First-principles data

Q: What does DFT-HSE06 give for hexagonal ZnSn3O7 (space group P63)?
A: The calculated direct band gap is 3.09 eV and the bandgap calculated with spin–orbit coupling (SOC) is 2.94 eV.

Q: What does DFT-HSE06 give for orthorhombic RuOsSi3 (space group Pbcn)?
A: The calculated direct band gap is 1.33 eV and the bandgap calculated with spin–orbit coupling (SOC) is 1.29 eV.